Simulation summary

- regular Si-O bond near the interface of SiO2 on Si(001), 0.7 Å into the amorphous SiO2 from interface 1, total charge 0, reaction: among the atoms of Si-O + H2O, a step that breaks O-H and forms Si-O and O-H: RPBE (remark: one path at one site in one model; a more direct path may be much lower; the reactants have a lower arrangement; not checked against measurements) Ea,fwd 0.97 eV
- C dangling bond (backed by three Si, a C adatom over a second-layer C) near the interface of SiO2 on the polar faces of 4H-SiC, 0.5 Å into the amorphous SiO2 from interface 1, the Si face, (0001), of 4H-SiC against SiO2, total charge 0, reaction: C• + H2 → C-H + H: RPBE (remark: one path at one site in one model; the released atom ends up bonded, not free; the same calculation in HSE06 missed its lab check) Ea,fwd 0.52 eV, reverse energy barrier 2.37 eV, EFS − EIS -1.85 eV
- Si dangling bond back-bonded to three Si atoms near the HfSiO4/Si(001) interface, 0.6 Å into the Si from interface 1, the upper (001) face of Si against HfSiO4, total charge 0, reaction: Si• + H2O → Si-OH + H: LC-ωPBE (remark: one path at one site in one model; the released atom ends up bonded, not free; an end point may not be fully relaxed; more than one step, with one saddle converged; the path dips below its start; the reactants have a lower arrangement; not checked against measurements) Ea,fwd 1.03 eV
- an O vacancy near the interface of amorphous SiO2 on amorphous InGaZnO4 (model 2), 3.4 Å into the amorphous InGaZnO4 from interface 2, total charge 0, reaction: the O vacancy + H2 → 2 H on its cations: HISS (remark: one path at one site in one model; not checked against measurements) Ea,fwd 0.53 eV, reverse energy barrier 0.92 eV, EFS − EIS -0.39 eV
- regular Si-Si bond near the SiO2/Si0.75Ge0.25(001) interface with Si0.75Ge0.25 strained to Si, 1.6 Å into the Si0.75Ge0.25 from interface 1, total charge 0, reaction: among the atoms of Si-Si + H2O, a step that breaks Si-Si and O-H and forms Si-O, Si-H and Si-O: RPBE (remark: one path at one site in one model; a more direct path may be much lower; not checked against measurements) Ea,fwd 2.20 eV, reverse energy barrier 1.77 eV
- dangling bond on an N atom bonded to three Ga, near the Si3N4–GaN(1-100) interface, 1.0 Å into the GaN from interface 2, total charge 0, reaction: N• + H2 → N-H + H: LC-ωPBE (remark: one path at one site in one model; the start was held apart, and is no minimum; a doubtful saddle; no saddle lies above both ends; more than one step, with one saddle converged; not checked against measurements) Ea,fwd 0.00 eV
- Si DB (back bonds: 2 Ge, 1 Si) near the HfO2/SiO2/Si0.75Ge0.25(001) interface (Si0.75Ge0.25 pseudomorphic to Si), 0.6 Å into the Si0.75Ge0.25 from interface 4, the lower (001) face of Si0.75Ge0.25 against SiO2, total charge 0, reaction: Si-H + HF → Si-F + H2: HISS (remark: one path at one site in one model; not checked against measurements) Ea,fwd 1.86 eV